Computed values

SrPdP [P6_3/mmc] / PBEsol+SOC / density of states within about 0.2 eV of the Fermi level: 0.592 states/eV per atom
WReS3Te [P3m1], applied [0001]–[1-100] shear of +3.38% / HISS / density of states within about 0.2 eV of the Fermi level: 0.344 states/eV per atom
MnSn [P6/mmm] / HSE / density of states within about 0.2 eV of the Fermi level: 0.349 states/eV per atom / spin polarisation near the Fermi level: -3.36 % / largest spin moment on one atom: 4.255 μB
full-Heusler VRu2Si, external pressure of 5 GPa / GGA-PBEsol (remark: not the ground state) / density of states within about 0.2 eV of the Fermi level: 0.828 states/eV per atom / mean Fermi velocity: 2.081 10⁵ m/s / spin polarisation near the Fermi level: 66.76 % / largest spin moment on one atom: 0.740 μB
PtTiCuAl3 [Pmm2] / r2SCAN+SOC / density of states within about 0.2 eV of the Fermi level: 0.465 states/eV per atom
platinum (Pt) [I4/mmm] / WC / density of states within about 0.2 eV of the Fermi level: 1.129 states/eV per atom / mean Fermi velocity: 6.552 10⁵ m/s
cobalt monosilicide (CoSi) [Pnma], uniaxial strain ∥ [010]: +0.5% / LDA / density of states within about 0.2 eV of the Fermi level: 0.568 states/eV per atom / energy relative to the unstrained cell: 0.092 meV/atom / uniaxial stress, positive in tension: 0.608 GPa
Co2CuAl [Fm-3m] / revTPSS / density of states within about 0.2 eV of the Fermi level: 1.107 states/eV per atom / mean Fermi velocity: 2.228 10⁵ m/s / spin polarisation near the Fermi level: -76.50 % / largest spin moment on one atom: 0.642 μB
WTaC2 [Pmm2] / HISS / density of states within about 0.2 eV of the Fermi level: 0.483 states/eV per atom / mean Fermi velocity: 4.350 10⁵ m/s
TiNbPd4 [Pmmm] / LDA / density of states within about 0.2 eV of the Fermi level: 0.730 states/eV per atom
B2 VRu, (110) biaxial strain, ε = +2% / rev-vdW-DF2 / density of states within about 0.2 eV of the Fermi level: 1.769 states/eV per atom / mean Fermi velocity: 2.811 10⁵ m/s / energy relative to the unstrained cell: 11.98 meV/atom / mean in-plane stress, positive in tension: 7.016 GPa
PtPd3 [Pm-3m], in the PtNi3 lattice / GGA-PBEsol / density of states within about 0.2 eV of the Fermi level: 1.363 states/eV per atom / mean Fermi velocity: 3.831 10⁵ m/s